Simulation summary

Sc₂S₃ (R3̄m)
functional: MS2
photon energy at which the absorption coefficient reaches 10 μm⁻¹: 2.787 eV
spectral reflectance at 589 nm: 24.16 %
optical constant n at 589 nm: 2.934
extinction coefficient at 589 nm: 0.000
optical constant n at 193 nm: 1.597
extinction coefficient at 193 nm: 1.373

Ca₂MgO₂I₂ (C2/m)
functional: HSE06
photon energy at which the absorption coefficient reaches 10 μm⁻¹: 5.237 eV
spectral reflectance at 589 nm: 11.52 %
optical constant n at 589 nm: 2.027
extinction coefficient at 589 nm: 0.000
optical constant n at 193 nm: 2.881
extinction coefficient at 193 nm: 1.107